[WC] Ti4CrN5 (space group R-3m): net magnetization = 0.21 Bohr magnetons per atom
[PBE+D3] tetragonal AlPbS2F (space group P4/mmm, #123), [001]–[100] shear strain: +6.75% (remark: doubtful): lowest optical phonon frequency at Γ (imaginary shown as negative) = -56.18 cm⁻¹
[PBE+D3(BJ)] monoclinic ordered WSe1.25S0.75 (space group Cm, #8), under biaxial strain of -2.4% in the (100) plane: cell length a = 25.96 angstrom, unit-cell parameter b = 3.154 angstrom, cell parameter along the c axis = 5.453 angstrom, density ρ = 9.309 g/cm^3, average nearest-neighbor distance ⟨dNN⟩ = 2.445 angstrom, minimum first-shell coordination distance d_min of W = 2.387 angstrom
[DFT (LDA)] orthorhombic ordered In0.6Ga0.4P0.6As0.4 (space group Imm2, #44), under biaxial strain of +1.5% in the (010) plane: largest As–ligand distance in the first coordination shell = 2.601 angstrom, lattice strain perpendicular to the (010) planes = -0.934 %
[DFT (PBEsol)] tetragonal BiKO2 (space group P4mm, #99), constrained to the AgBiO2 lattice: average nearest-neighbor distance ⟨dNN⟩ = 2.258 angstrom, average K-site bond length (4 nearest neighbors) = 2.517 angstrom
[DFT (r2SCAN)] trigonal ordered Mg0.25Zn0.75O (space group P3m1, #156), under biaxial strain of +0.8% in the (0001) plane: mean atomic volume = 12.0 Å3/atom
[DFT (PBE)] tetragonal Al2CoRu (space group P4/mmm, #123), P4/mmm configuration, 67% heteroatomic pairs (remark: doubtful): electronic DOS in a window of about ±0.4 eV centered on the Fermi energy = 0.547 states/eV per atom
[MACE-MPA-0 (machine-learned potential)] Ga3AlAs4 (space group Cm): mean atomic volume = 23.7 Å3/atom
[DFT (PBE)] LiGaSe2 (space group I-42d): heat of formation = -0.92 eV atom⁻¹
[LAK] FeNbO4 (space group Cmmm), spins alternating (001) planes: net magnetization = 0.00 Bohr magnetons per atom
[DFT (PBE)] monoclinic TaGaBa4O8 (space group C2/m, #12), +3.6% uniaxial deformation along [100]: mean atomic volume = 16.6 Å3/atom
[DFT (PBE)] Li2FeTe2 (space group P-4m2), no spin: cell length a = 4.269 angstrom, cell parameter along the c axis = 6.469 angstrom, density ρ = 4.576 g/cm^3, average nearest-neighbor distance ⟨dNN⟩ = 2.622 angstrom
[DFT (PBEsol)] orthorhombic HfSi (space group Cmmm, #65): density ρ = 10.04 g/cm^3, average nearest-neighbor distance ⟨dNN⟩ = 2.719 angstrom, cell length a = 3.864 angstrom, cell parameter along the c axis = 3.827 angstrom, average Hf-site bond length (12 nearest neighbors) = 2.910 angstrom [observed: HfSi (Pnma): density = 10.28 g/cm³ (X-ray)]
[DFT (PBEsol)] SnSeTe, sheet (remark: doubtful): vacuum work function = 5.07 eV
[DFT (PBE)] SnZnSe2 (space group R-3m): heat of formation = -0.40 eV atom⁻¹
[DFT (PBE)] SrPbTi2O6 (space group Fm-3m): bulk modulus = 172 GPa
[DFT (PBEsol)] monoclinic NbTaO5 (space group Pm, #6): cell length a = 3.838 angstrom, unit-cell parameter b = 3.853 angstrom, cell parameter along the c axis = 6.772 angstrom, density ρ = 6.103 g/cm^3, average nearest-neighbor distance ⟨dNN⟩ = 1.922 angstrom, conventional unit-cell parameter β = 106.0 °
[DFT (r2SCAN)] tetragonal RuHfSr2O6 (space group I4/m, #87), under biaxial strain of +2% in the (001) plane: electronic DOS in a window of about ±0.2 eV centered on the Fermi energy = 0.266 states/eV per atom, spin polarization P close to the Fermi level = -100 %, largest local magnetic moment (spin contribution) = 1.482 Bohr magnetons
[PET-OMAD-S (machine-learned potential)] orthorhombic Al3PAs2 (space group Imm2, #44): heat of formation = -0.47 eV atom⁻¹
[DFT (PBE)] inverse spinel Fe3O4, under biaxial strain of -1.2% in the (001) plane (remark: not the ground state): spin polarization P close to the Fermi level = -29.18 %, largest local magnetic moment (spin contribution) = 3.842 Bohr magnetons, mean in-plane normal stress in the tension-positive convention = -1.319 GPa [observed: unstrained Fe3O4 (Fd-3m): ordered moment = 3.6 μB (single crystal, for Fe, 298 K, B (octahedral) site, possibly 1.2% Ti, room temperature uncertain)]
[DFT (PBE)] TaSe2, sheet: cell length a = 3.473 angstrom, average nearest-neighbor distance ⟨dNN⟩ = 2.614 angstrom, distance between the outermost atomic planes = 3.355 angstrom, minimum first-shell coordination distance d_min of Se = 2.614 angstrom, largest Se–ligand distance in the first coordination shell = 2.614 angstrom
[DFT (PBE)] LuTe3, sheet: average nearest-neighbor distance ⟨dNN⟩ = 3.090 angstrom, distance between the outermost atomic planes = 8.981 angstrom, cell length a = 4.315 angstrom, average Lu-site bond length (9 nearest neighbors) = 3.221 angstrom
[DFT (PBEsol)] tetragonal ordered In0.5Al0.5Sb (space group P-4m2, #115), under biaxial strain of -1% in the (110) plane: lattice strain perpendicular to the (110) planes = 1.031 %
[MACE-MPA-0 (machine-learned potential)] Ti3VCN3 (space group Amm2): heat of formation = -1.44 eV atom⁻¹
[DFT (PBE)] Pb3ZrTi2O9 (space group Cmm2), at 7.5 GPa: mean atomic volume = 13.0 Å3/atom
[PBE+U] monoclinic Mn2SrF10 (space group Pc, #7): net magnetization = 0.46 Bohr magnetons per atom
[DFT (PBE)] SnS, sheet: valence band maximum below the vacuum level = 4.64 eV
[DFT (PBEsol)] trigonal AlGa2Sb3 (space group P3m1, #156) (remark: doubtful: the gap is so narrow that the bands may be inverted): conduction-band effective mass = 0.02 mₑ
[vdW-DF-cx] Bi2FeAlO6 (space group R3), +2% biaxial strain in the (0001) plane (remark: not the ground state): net magnetization = 0.50 Bohr magnetons per atom
[DFT (PBE)] trigonal WVS2Se2 (space group P3m1, #156): calculated band gap = 0.00 eV
[DFT (PBEsol)] HfSnO4 (space group I41/a): heat of formation = -2.66 eV atom⁻¹
[r²SCAN+D3(BJ)] spinel CdY2S4, under biaxial strain of +0.5% in the (001) plane: calculated band gap = 1.57 eV